[ωB97M-V//ωB97X-D3(BJ)] the gas-phase abstraction Al(C2H5)3 + O → Al(CH3CH)(C2H5)2 + OH: Eckart tunneling factor at the highest transition state (100 °C) = 1, Eckart tunneling factor at the highest transition state (200 °C) = 1, Eckart tunneling factor at the highest transition state (300 °C) = 1, Eckart tunneling factor at the highest transition state (400 °C) = 1
[ωB97M-V//ωB97X-D3(BJ)] Al(CH3)2Cl + GeH4 → AlH(CH3)Cl + GeH3CH3 (gas-phase ligand exchange): Eckart tunneling factor at the highest transition state (100 °C) = 1.1, Eckart tunneling factor at the highest transition state (200 °C) = 1.1, Eckart tunneling factor at the highest transition state (300 °C) = 1, Eckart tunneling factor at the highest transition state (400 °C) = 1
[ωB97M-V//ωB97X-D3(BJ)] gas-phase protolysis NbCp(CO)4 + CH3OH → Nb(CH3O)(CO)4 + CpH: Eckart tunneling factor at the highest transition state (100 °C) = 1, Eckart tunneling factor at the highest transition state (200 °C) = 1, Eckart tunneling factor at the highest transition state (300 °C) = 1, Eckart tunneling factor at the highest transition state (400 °C) = 1
[ωB97M-V//ωB97X-D3(BJ)] gas-phase formation of Nb(SiCl3)I4 and HI from NbI5 and SiHCl3 by silylation: Eckart tunneling factor at the highest transition state (100 °C) = 1, Eckart tunneling factor at the highest transition state (200 °C) = 1, Eckart tunneling factor at the highest transition state (300 °C) = 1, Eckart tunneling factor at the highest transition state (400 °C) = 1
[ωB97M-V//ωB97X-D3(BJ)] the gas-phase protolysis Al(CH3CH(CH3)O)(CH3)2 + CH3SH → Al(CH3CH(CH3)O)(CH3S)(CH3) + CH4: Eckart tunneling factor at the highest transition state (100 °C) = 2.7, Eckart tunneling factor at the highest transition state (200 °C) = 1.8, Eckart tunneling factor at the highest transition state (300 °C) = 1.5, Eckart tunneling factor at the highest transition state (400 °C) = 1.3
[ωB97M-V//ωB97X-D3(BJ)] insertion channel of the gas-phase SiHCl + RhH(CO)4 reaction leading to Rh(SiH2Cl)(CO)4: Eckart tunneling factor at the highest transition state (100 °C) = 1.1, Eckart tunneling factor at the highest transition state (200 °C) = 1.1, Eckart tunneling factor at the highest transition state (300 °C) = 1, Eckart tunneling factor at the highest transition state (400 °C) = 1
[ωB97M-V//ωB97X-D3(BJ)] the gas-phase protolysis MoH3Cl + H2 → MoH4 + HCl: Eckart tunneling factor at the highest transition state (100 °C) = 1, Eckart tunneling factor at the highest transition state (200 °C) = 1, Eckart tunneling factor at the highest transition state (300 °C) = 1, Eckart tunneling factor at the highest transition state (400 °C) = 1
[ωB97M-V//ωB97X-D3(BJ)] gas-phase reaction MoI4 + HCl → MoClI3 + HI: Eckart tunneling factor at the highest transition state (100 °C) = 1.1, Eckart tunneling factor at the highest transition state (200 °C) = 1, Eckart tunneling factor at the highest transition state (300 °C) = 1, Eckart tunneling factor at the highest transition state (400 °C) = 1
[ωB97M-V//ωB97X-D3(BJ)] gas-phase reaction Hf(N(CH3)2)3Cp + SiH(NH2)3 → HfH(N(CH3)2)3 + Si(NH2)3(cyclo[CHCHCHCHCH]), second reactant: a molecular model of a hydride on nitride; surface modeled: silicon nitride (remark: another of the model's groups binds in the highest saddle, which may lie too low): Eckart tunneling factor at the highest transition state (100 °C) = 1, Eckart tunneling factor at the highest transition state (200 °C) = 1, Eckart tunneling factor at the highest transition state (300 °C) = 1, Eckart tunneling factor at the highest transition state (400 °C) = 1
[ωB97M-V//ωB97X-D3(BJ)] gas-phase formation of Nb(SiHCl2)Br4 and HBr from NbBr5 and SiH2Cl2 by silylation: Eckart tunneling factor at the highest transition state (100 °C) = 1, Eckart tunneling factor at the highest transition state (200 °C) = 1, Eckart tunneling factor at the highest transition state (300 °C) = 1, Eckart tunneling factor at the highest transition state (400 °C) = 1
[ωB97M-V//ωB97X-D3(BJ)] gas-phase reaction SiBr4 + CH3C(O)OH → SiBr3OC(CH3)(O) + HBr: Eckart tunneling factor at the highest transition state (100 °C) = 1, Eckart tunneling factor at the highest transition state (200 °C) = 1, Eckart tunneling factor at the highest transition state (300 °C) = 1, Eckart tunneling factor at the highest transition state (400 °C) = 1
[ωB97M-V//ωB97X-D3(BJ)] the gas-phase ligand exchange Ir(Me-amd)(CO)2 + SiH3N(CH3)2 → Ir(N(CH3)2)(CO)2 + SiH3N(C(CH3)(NCH3))(CH3), Me-amd: N,N'-dimethylacetamidinate: Eckart tunneling factor at the highest transition state (100 °C) = 1, Eckart tunneling factor at the highest transition state (200 °C) = 1, Eckart tunneling factor at the highest transition state (300 °C) = 1, Eckart tunneling factor at the highest transition state (400 °C) = 1
[ωB97M-V//ωB97X-D3(BJ)] gas-phase ligand exchange Mo((CH3)3CN)2Cl2 + SiH3N(CH3)2 → Mo((CH3)3CN)2(N(CH3)2)Cl + SiH3Cl: Eckart tunneling factor at the highest transition state (100 °C) = 1, Eckart tunneling factor at the highest transition state (200 °C) = 1, Eckart tunneling factor at the highest transition state (300 °C) = 1, Eckart tunneling factor at the highest transition state (400 °C) = 1
[ωB97M-V//ωB97X-D3(BJ)] the gas-phase ligand exchange SiBr4 + GeH4 → SiHBr3 + GeH3Br: Eckart tunneling factor at the highest transition state (100 °C) = 1, Eckart tunneling factor at the highest transition state (200 °C) = 1, Eckart tunneling factor at the highest transition state (300 °C) = 1, Eckart tunneling factor at the highest transition state (400 °C) = 1
[ωB97M-V//ωB97X-D3(BJ)] gas-phase reaction Si(OCH3)3(CH2CH2CH3) + cyclo[NHSiH2NHSiH2] → Si(OCH3)2(CH2CH2CH3)(NHSiH2NHSiH2OCH3), second reactant: a molecular model of a silazane ring of two Si; surface modeled: silicon nitride: Eckart tunneling factor at the highest transition state (100 °C) = 1, Eckart tunneling factor at the highest transition state (200 °C) = 1, Eckart tunneling factor at the highest transition state (300 °C) = 1, Eckart tunneling factor at the highest transition state (400 °C) = 1
[ωB97M-V//ωB97X-D3(BJ)] gas-phase reaction Rh(CH2CHCH2)3 + CH3CH2OH → Rh(CH2CHCH2)2(CH3CH2O) + CH3CHCH2: Eckart tunneling factor at the highest transition state (100 °C) = 1, Eckart tunneling factor at the highest transition state (200 °C) = 1, Eckart tunneling factor at the highest transition state (300 °C) = 1, Eckart tunneling factor at the highest transition state (400 °C) = 1